Relaxed structures from a DFT study of perovskite CaTiO3 with 2 Nd for Ca and 1 Ca vacancy in 8 formula units; lowest arrangement found, stress-free

They can include metastable forms, forms that only their symmetry keeps from distorting, and reference structures, such as a clean host or a free molecule. Many lattices were held, and may come from another functional. Learned potentials proposed many of the starting structures, and made any amorphous part.

A crystal, started in the perovskite structure (Ca5Nd2Ti8O24), loosely relaxed in PBEsol with the lattice free:
{"group": "Pm", "cell": {"a": 7.626, "b": 7.616, "c": 7.659, "beta": 90.8}, "sites": [["Ca", "1a", 0.0266, 0, 0.4837], ["Ca", "1a", 0.5197, 0, 0.9853], ["Ca", "1b", 0.4788, 0.5, 0.0195], ["Ca", "1b", 0.4827, 0.5, 0.5279], ["Ca", "1b", 0.9782, 0.5, 0.512], ["Nd", "1a", 0.0075, 0, 0.9814], ["Nd", "1b", 0.9833, 0.5, 0.0257], ["O", "1a", 0.2059, 0, 0.2231], ["O", "1a", 0.2771, 0, 0.8043], ["O", "1a", 0.7144, 0, 0.7414], ["O", "1a", 0.8014, 0, 0.2699], ["O", "1b", 0.2147, 0.5, 0.714], ["O", "1b", 0.3035, 0.5, 0.275], ["O", "1b", 0.724, 0.5, 0.2051], ["O", "1b", 0.8029, 0.5, 0.7722], ["O", "2c", 0.0018, 0.2026, 0.714], ["O", "2c", 0.0048, 0.2938, 0.2813], ["O", "2c", 0.2098, 0.2844, 0.9991], ["O", "2c", 0.2816, 0.2233, 0.501], ["O", "2c", 0.5015, 0.2947, 0.7861], ["O", "2c", 0.5034, 0.2186, 0.1969], ["O", "2c", 0.7207, 0.2957, 0.4974], ["O", "2c", 0.7937, 0.2255, 0.9967], ["Ti", "2c", 0.2508, 0.2485, 0.7489], ["Ti", "2c", 0.2574, 0.2481, 0.2613], ["Ti", "2c", 0.7398, 0.2458, 0.2586], ["Ti", "2c", 0.7428, 0.2473, 0.7448]]}

A crystal, started in the perovskite structure (Ca5Nd2Ti8O24), loosely relaxed in PBEsol with the lattice free:
{"group": "Pm", "cell": {"a": 7.631, "b": 7.615, "c": 7.658, "beta": 90.7}, "sites": [["Ca", "1a", 0.4748, 0, 0.0126], ["Ca", "1a", 0.9743, 0, 0.5176], ["Ca", "1b", 0.0187, 0.5, 0.9732], ["Ca", "1b", 0.5153, 0.5, 0.4715], ["Ca", "1b", 0.5224, 0.5, 0.9778], ["Nd", "1a", 0.9924, 0, 0.0167], ["Nd", "1b", 0.014, 0.5, 0.4902], ["O", "1a", 0.2039, 0, 0.7296], ["O", "1a", 0.2833, 0, 0.2641], ["O", "1a", 0.7215, 0, 0.1934], ["O", "1a", 0.7932, 0, 0.7801], ["O", "1b", 0.1926, 0.5, 0.2282], ["O", "1b", 0.2744, 0.5, 0.7946], ["O", "1b", 0.703, 0.5, 0.7194], ["O", "1b", 0.7775, 0.5, 0.2913], ["O", "2c", 0.2107, 0.2203, 0.0042], ["O", "2c", 0.2757, 0.2999, 0.5031], ["O", "2c", 0.4977, 0.2945, 0.2139], ["O", "2c", 0.4985, 0.2218, 0.8039], ["O", "2c", 0.7228, 0.2243, 0.5003], ["O", "2c", 0.7929, 0.2876, 0.0029], ["O", "2c", 0.9972, 0.2053, 0.2896], ["O", "2c", 0.9979, 0.2879, 0.7183], ["Ti", "2c", 0.2548, 0.2474, 0.2517], ["Ti", "2c", 0.258, 0.2476, 0.7444], ["Ti", "2c", 0.7404, 0.247, 0.7384], ["Ti", "2c", 0.7468, 0.2485, 0.2429]]}

A crystal, started in the perovskite structure (Ca5Nd2Ti8O24), relaxed in PBEsol with the lattice free:
{"group": "Pmm2", "cell": {"a": 7.599, "b": 7.621, "c": 7.729}, "sites": [["Ca", "1a", 0, 0, 0.0211], ["Ca", "1b", 0, 0.5, 0.4499], ["Ca", "1b", 0, 0.5, 0.9897], ["Ca", "1c", 0.5, 0, 0.5035], ["Ca", "1c", 0.5, 0, 0.962], ["Nd", "1d", 0.5, 0.5, 0.4785], ["Nd", "1d", 0.5, 0.5, 0.9724], ["O", "2e", 0.2156, 0, 0.2686], ["O", "2e", 0.2919, 0, 0.7262], ["O", "2f", 0.226, 0.5, 0.7972], ["O", "2f", 0.298, 0.5, 0.2274], ["O", "2g", 0, 0.2201, 0.8053], ["O", "2g", 0, 0.29, 0.213], ["O", "2h", 0.5, 0.2208, 0.306], ["O", "2h", 0.5, 0.2921, 0.7251], ["O", "4i", 0.2241, 0.2974, 0.505], ["O", "4i", 0.2949, 0.2252, 0.0062], ["Ti", "4i", 0.2389, 0.2485, 0.7358], ["Ti", "4i", 0.2516, 0.2419, 0.2416]]}

A crystal, started in the perovskite structure (Ca5Nd2Ti8O24), relaxed in r2SCAN+rVV10 with the lattice free:
{"group": "Pmm2", "cell": {"a": 7.617, "b": 7.637, "c": 7.723}, "sites": [["Ca", "1a", 0, 0, 0.0204], ["Ca", "1b", 0, 0.5, 0.4543], ["Ca", "1b", 0, 0.5, 0.9905], ["Ca", "1c", 0.5, 0, 0.5026], ["Ca", "1c", 0.5, 0, 0.9659], ["Nd", "1d", 0.5, 0.5, 0.4794], ["Nd", "1d", 0.5, 0.5, 0.9736], ["O", "2e", 0.2158, 0, 0.2697], ["O", "2e", 0.2916, 0, 0.7262], ["O", "2f", 0.2254, 0.5, 0.7949], ["O", "2f", 0.296, 0.5, 0.2271], ["O", "2g", 0, 0.2199, 0.8033], ["O", "2g", 0, 0.2893, 0.2133], ["O", "2h", 0.5, 0.2207, 0.3026], ["O", "2h", 0.5, 0.2909, 0.7253], ["O", "4i", 0.2246, 0.2959, 0.5045], ["O", "4i", 0.2927, 0.2247, 0.0059], ["Ti", "4i", 0.2388, 0.2474, 0.7364], ["Ti", "4i", 0.2504, 0.2416, 0.2426]]}

A crystal, started in the perovskite structure (Ca5Nd2Ti8O24), relaxed in LDA with the lattice free:
{"group": "Pmm2", "cell": {"a": 7.535, "b": 7.56, "c": 7.635}, "sites": [["Ca", "1a", 0, 0, 0.0237], ["Ca", "1b", 0, 0.5, 0.4512], ["Ca", "1b", 0, 0.5, 0.9895], ["Ca", "1c", 0.5, 0, 0.5041], ["Ca", "1c", 0.5, 0, 0.964], ["Nd", "1d", 0.5, 0.5, 0.4791], ["Nd", "1d", 0.5, 0.5, 0.9728], ["O", "2e", 0.2138, 0, 0.2679], ["O", "2e", 0.2931, 0, 0.7259], ["O", "2f", 0.2251, 0.5, 0.796], ["O", "2f", 0.2983, 0.5, 0.2263], ["O", "2g", 0, 0.2192, 0.8071], ["O", "2g", 0, 0.291, 0.2123], ["O", "2h", 0.5, 0.2195, 0.3051], ["O", "2h", 0.5, 0.292, 0.7241], ["O", "4i", 0.224, 0.2978, 0.5037], ["O", "4i", 0.2953, 0.2254, 0.0047], ["Ti", "4i", 0.239, 0.2478, 0.7375], ["Ti", "4i", 0.2511, 0.2423, 0.243]]}
